Formula	System	Theory	Remark	Result
gaseous BMe2(OPh)	name: dimethyl(phenoxy)borane	binary-encounter-Bethe (BEB) theory on Hartree-Fock orbitals with an ωB97M-V threshold	not checked against measurements	electron collisional ionisation rate coefficient in a Maxwellian plasma with kT_e = 2 eV 5.5e-16 m³/s; electron collisional ionisation rate coefficient in a Maxwellian plasma with kT_e = 3 eV 4.1e-15 m³/s; electron collisional ionisation rate coefficient in a Maxwellian plasma with kT_e = 5 eV 2.6e-14 m³/s; electron collisional ionisation rate coefficient in a Maxwellian plasma with kT_e = 10 eV 1.4e-13 m³/s
gaseous YH(vinyl)2	name: hydridodivinylyttrium	binary-encounter-Bethe (BEB) theory on G0W0 levels//ωB97X-D3(BJ)	not checked against measurements	electron collisional ionisation rate coefficient in a Maxwellian plasma with kT_e = 2 eV 8.4e-16 m³/s; electron collisional ionisation rate coefficient in a Maxwellian plasma with kT_e = 3 eV 5.6e-15 m³/s; electron collisional ionisation rate coefficient in a Maxwellian plasma with kT_e = 5 eV 3e-14 m³/s; electron collisional ionisation rate coefficient in a Maxwellian plasma with kT_e = 10 eV 1.3e-13 m³/s
gaseous WH2F	name: fluorodihydridotungsten	binary-encounter-Bethe (BEB) theory on G0W0 levels//ωB97X-D3(BJ)	not checked against measurements	electron collisional ionisation rate coefficient in a Maxwellian plasma with kT_e = 2 eV 3.5e-16 m³/s; electron collisional ionisation rate coefficient in a Maxwellian plasma with kT_e = 3 eV 2.4e-15 m³/s; electron collisional ionisation rate coefficient in a Maxwellian plasma with kT_e = 5 eV 1.4e-14 m³/s; electron collisional ionisation rate coefficient in a Maxwellian plasma with kT_e = 10 eV 6.2e-14 m³/s
gaseous ScCp2(SiH3)	name: bis(cyclopentadienyl)(silyl)scandium	binary-encounter-Bethe (BEB) theory on Hartree-Fock orbitals with an ωB97M-V threshold	not checked against measurements	electron collisional ionisation rate coefficient in a Maxwellian plasma with kT_e = 2 eV 1.6e-15 m³/s; electron collisional ionisation rate coefficient in a Maxwellian plasma with kT_e = 3 eV 9.6e-15 m³/s; electron collisional ionisation rate coefficient in a Maxwellian plasma with kT_e = 5 eV 5e-14 m³/s; electron collisional ionisation rate coefficient in a Maxwellian plasma with kT_e = 10 eV 2.3e-13 m³/s
gaseous WF	name: tungsten monofluoride	binary-encounter-Bethe (BEB) theory on Hartree-Fock orbitals with an ωB97M-V threshold	not checked against measurements; its ionization threshold is unsure	electron collisional ionisation rate coefficient in a Maxwellian plasma with kT_e = 2 eV 5.6e-16 m³/s
gaseous Ta(NtBu)(NEt2)	name: (tert-butylimido)(diethylamido)tantalum	binary-encounter-Bethe (BEB) theory on Hartree-Fock orbitals with an ωB97M-V threshold	not checked against measurements	electron collisional ionisation rate coefficient in a Maxwellian plasma with kT_e = 2 eV 2.8e-15 m³/s; electron collisional ionisation rate coefficient in a Maxwellian plasma with kT_e = 3 eV 1.3e-14 m³/s; electron collisional ionisation rate coefficient in a Maxwellian plasma with kT_e = 5 eV 5.6e-14 m³/s
gaseous S(NEtMe)2	name: bis(ethylmethylamido)sulfur	binary-encounter-Bethe (BEB) theory on Hartree-Fock orbitals with an ωB97M-V threshold	not checked against measurements	electron collisional ionisation rate coefficient in a Maxwellian plasma with kT_e = 2 eV 7.2e-16 m³/s; electron collisional ionisation rate coefficient in a Maxwellian plasma with kT_e = 3 eV 5e-15 m³/s; electron collisional ionisation rate coefficient in a Maxwellian plasma with kT_e = 5 eV 3.1e-14 m³/s; electron collisional ionisation rate coefficient in a Maxwellian plasma with kT_e = 10 eV 1.6e-13 m³/s
gaseous Co(CF3)(CO)4	name: tetracarbonyl(trifluoromethyl)cobalt	binary-encounter-Bethe (BEB) theory on Hartree-Fock orbitals with an ωB97M-V threshold	not checked against measurements; its ionization threshold is unsure	electron collisional ionisation rate coefficient in a Maxwellian plasma with kT_e = 2 eV 2e-16 m³/s; electron collisional ionisation rate coefficient in a Maxwellian plasma with kT_e = 3 eV 1.5e-15 m³/s; electron collisional ionisation rate coefficient in a Maxwellian plasma with kT_e = 5 eV 1.1e-14 m³/s; electron collisional ionisation rate coefficient in a Maxwellian plasma with kT_e = 10 eV 7.2e-14 m³/s
gaseous TaPhF4	name: tetrafluoro(phenyl)tantalum	binary-encounter-Bethe (BEB) theory on G0W0 levels//ωB97X-D3(BJ)	not checked against measurements	electron collisional ionisation rate coefficient in a Maxwellian plasma with kT_e = 2 eV 3.8e-16 m³/s; electron collisional ionisation rate coefficient in a Maxwellian plasma with kT_e = 3 eV 3.2e-15 m³/s; electron collisional ionisation rate coefficient in a Maxwellian plasma with kT_e = 5 eV 2.3e-14 m³/s; electron collisional ionisation rate coefficient in a Maxwellian plasma with kT_e = 10 eV 1.3e-13 m³/s
gaseous CoFCl	name: chlorofluorocobalt	binary-encounter-Bethe (BEB) theory on G0W0 levels//ωB97X-D3(BJ)	not checked against measurements	electron collisional ionisation rate coefficient in a Maxwellian plasma with kT_e = 2 eV 8.6e-17 m³/s; electron collisional ionisation rate coefficient in a Maxwellian plasma with kT_e = 3 eV 9.2e-16 m³/s; electron collisional ionisation rate coefficient in a Maxwellian plasma with kT_e = 5 eV 7.2e-15 m³/s; electron collisional ionisation rate coefficient in a Maxwellian plasma with kT_e = 10 eV 4.3e-14 m³/s
gaseous AlMe(NHMe)	name: methyl(methylamido)aluminium	binary-encounter-Bethe (BEB) theory on G0W0 levels//ωB97X-D3(BJ)	not checked against measurements	electron collisional ionisation rate coefficient in a Maxwellian plasma with kT_e = 2 eV 7.6e-16 m³/s; electron collisional ionisation rate coefficient in a Maxwellian plasma with kT_e = 3 eV 4.4e-15 m³/s; electron collisional ionisation rate coefficient in a Maxwellian plasma with kT_e = 5 eV 2.3e-14 m³/s; electron collisional ionisation rate coefficient in a Maxwellian plasma with kT_e = 10 eV 1e-13 m³/s
gaseous HfCl4(PH3)	name: tetrachloro(phosphine)hafnium	binary-encounter-Bethe (BEB) theory on G0W0 levels//ωB97X-D3(BJ)	not checked against measurements	electron collisional ionisation rate coefficient in a Maxwellian plasma with kT_e = 2 eV 4.3e-16 m³/s; electron collisional ionisation rate coefficient in a Maxwellian plasma with kT_e = 3 eV 4.2e-15 m³/s; electron collisional ionisation rate coefficient in a Maxwellian plasma with kT_e = 5 eV 3.1e-14 m³/s; electron collisional ionisation rate coefficient in a Maxwellian plasma with kT_e = 10 eV 1.6e-13 m³/s
gaseous As(NEt2)2(OH)	name: bis(diethylamino)(hydroxy)arsine	binary-encounter-Bethe (BEB) theory on G0W0 levels//ωB97X-D3(BJ)	not checked against measurements	electron collisional ionisation rate coefficient in a Maxwellian plasma with kT_e = 2 eV 1e-15 m³/s; electron collisional ionisation rate coefficient in a Maxwellian plasma with kT_e = 3 eV 7.3e-15 m³/s; electron collisional ionisation rate coefficient in a Maxwellian plasma with kT_e = 5 eV 4.6e-14 m³/s; electron collisional ionisation rate coefficient in a Maxwellian plasma with kT_e = 10 eV 2.4e-13 m³/s
gaseous Fe(CO)3(PF3)	name: tricarbonyl(trifluorophosphine)iron	binary-encounter-Bethe (BEB) theory on G0W0 levels//ωB97X-D3(BJ)	not checked against measurements; a ground state's spin is unsure	electron collisional ionisation rate coefficient in a Maxwellian plasma with kT_e = 2 eV 4.4e-16 m³/s; electron collisional ionisation rate coefficient in a Maxwellian plasma with kT_e = 3 eV 2.9e-15 m³/s; electron collisional ionisation rate coefficient in a Maxwellian plasma with kT_e = 5 eV 1.8e-14 m³/s; electron collisional ionisation rate coefficient in a Maxwellian plasma with kT_e = 10 eV 1e-13 m³/s
gaseous ScH2	name: scandium dihydride	binary-encounter-Bethe (BEB) theory on G0W0 levels//ωB97X-D3(BJ)	not checked against measurements	electron collisional ionisation rate coefficient in a Maxwellian plasma with kT_e = 2 eV 7.9e-16 m³/s; electron collisional ionisation rate coefficient in a Maxwellian plasma with kT_e = 3 eV 4.1e-15 m³/s; electron collisional ionisation rate coefficient in a Maxwellian plasma with kT_e = 5 eV 1.8e-14 m³/s; electron collisional ionisation rate coefficient in a Maxwellian plasma with kT_e = 10 eV 6.4e-14 m³/s
gaseous P(CF3)	name: (trifluoromethyl)phosphorus	binary-encounter-Bethe (BEB) theory on G0W0 levels//ωB97X-D3(BJ)	not checked against measurements	electron collisional ionisation rate coefficient in a Maxwellian plasma with kT_e = 2 eV 1.1e-16 m³/s; electron collisional ionisation rate coefficient in a Maxwellian plasma with kT_e = 3 eV 1e-15 m³/s; electron collisional ionisation rate coefficient in a Maxwellian plasma with kT_e = 5 eV 7.6e-15 m³/s; electron collisional ionisation rate coefficient in a Maxwellian plasma with kT_e = 10 eV 4.5e-14 m³/s